C2LaRu (Amm2, orthorhombic) by PET-OMAD-S (machine-learned potential) → elastic-constant Debye temperature TD 317.4 K
CsPbSb (P6_3mc, hexagonal) by MACE-MPA-0 (machine-learned potential) → lowest Γ-point phonon frequency excluding acoustic modes (imaginary reported as negative) 22.68 cm⁻¹
CMo2P2Sr2 (C2/m, monoclinic), in the unit cell of Sr2Mn2CP2 by GGA-PBEsol → density of states N(E) averaged over approximately EF ± 0.2 eV 0.553 states/eV per atom
CdBr2, sheet, +2% uniaxial strain in its plane, at right angles to a shortest lattice vector, other dimensions held by r²SCAN → average nearest-neighbor distance 2.796 Å, out-of-plane distance between the outermost atoms 3.098 Å, d_min(Cd–first shell) 2.796 Å, longest Cd–X distance (X = first-shell neighbor) 2.825 Å
B4CrMoNb4 (P4/m, tetragonal), in the unit cell of Nb4CrFeB4 by GGA-PBEsol → density of states N(E) averaged over approximately EF ± 0.2 eV 0.326 states/eV per atom
Cl5K2Ni (I4mm, tetragonal) by LDA → maximum atom-resolved spin moment 0.598 Bohr magnetons
BiLi3O4 (I-42m, tetragonal) by GGA-PBEsol (remark: doubtful) → directionally averaged hole effective mass (harmonic mean) 1.040 m_e
CdCrPt2 (P4/mmm, tetragonal), +1.2% strain applied along the [110] axis by r²SCAN → mean lateral strain ε_lat -0.395 %